| compound | symmetry | system | functional | remark | result |
|---|---|---|---|---|---|
| hexagonal Y₃Pd₂In₃ | P6̄2m | - | r²SCAN | - | magnetic moment 0.00 μB/atom |
| Cu2Ga2Se3S | C2 | - | a fit to the RPA's screening (on r²SCAN's bands) | - | inverse range of the screening 1.24 Å⁻¹ |
| Lu2ZnS4 | Pnma | (001) surface | r²SCAN | - | surface energy 0.78 J/m2 |
| monoclinic AuAsO₄ | C2/c | - | r²SCAN | - | formation energy -0.81 eV/atom |
| orthorhombic Ca₃Au | Pnma | - | r²SCAN | - | formation energy -0.50 eV/atom |
| hexagonal MnTa₃S₆ | P6₃22 | - | Meep, on r²SCAN+rVV10 | - | wire-grid extinction ratio at 365 nm 19.4 dB; wire-grid transmittance at 365 nm 71 % |
| tetragonal MnFe₄SiB₂ | I4/mcm | - | GGA-PBEsol | - | mean spin polarisation of a current that phonons alone scatter 48 %; largest spin polarisation along any direction of a current that phonons alone scatter 52 %; size of the mean spin polarisation of a current that phonons alone scatter 48 %; phonon-limited resistivity at 300 K along the best direction 58.33 μΩ cm |
| monoclinic K₃TiSe₃ | C2/m | - | r²SCAN+rVV10 | - | magnetic moment 0.00 μB/atom |
| rock-salt scandium monoselenide | Fm3̄m | - | GGA-PBEsol | - | density 5.24 g/cm³; energy above competing phases 38 meV/atom; states at Fermi level 0.59 per eV per atom |
| rhombohedral Ni₂FeSbO₆ | R3 | - | r²SCAN+U | without LO-TO splitting | highest zone-center phonon 665 cm-1 |
| trigonal ordered Hg₀.₅Cd₀.₅S | P3m1 | - | r²SCAN+rVV10 | - | calculated least direct gap 0.55 eV |
| monoclinic K₂Cu₉CdV₆O₂₆ | Pm | - | r²SCAN+U | - | formation energy -1.70 eV/atom |
| tetragonal BaAu₂S₂ | I4₁/amd | - | r²SCAN | - | bulk modulus 39 GPa |
| cubic HfAs | Fm3̄m | - | r²SCAN | - | bulk modulus 134 GPa |
| triclinic Gd₇Ti₈O₂₆ | P1 | - | r²SCAN+U, with HSE06's ε∞ | - | highest vibration at Γ, with the longitudinal shift 818 cm⁻¹; largest principal refractive index 2.17 |
| rhombohedral Zr₃N₂ | R3̄c | - | isotropic Eliashberg theory in r²SCAN | - | superconducting temperature by isotropic Eliashberg theory in r2SCAN, with any correction for spin-orbit coupling 0.3 K |